DFT results

compound & method & shortest Ru–Ru interatomic distance [Å] \\
\hline
[1$\bar{1}$00](1 1 $\bar{2}$ 12) symmetric tilt GB (tilt axis, then GB plane) in hcp Ru & r²SCAN & 2.43 \\